Calculated properties

Task: estimate the HSE06 hybrid DFT result for a vacancy of B in h-BN (P63/mmc) (at the measured lattice, charge -2, spin 1/2, about Cs symmetry, nucleus: B with 3 N at 1.40 to 1.49 Å, 1.4 Å from the atom with the most spin, mean of 2 alike) (remark: in a test radical the isotropic part was over 25% off the all-electron value).
Answer: isotropic component of the boron-11 hyperfine interaction 9.77 MHz and axial part b of the boron-11 hyperfine tensor (where A∥ = a + 2b) 5.07 MHz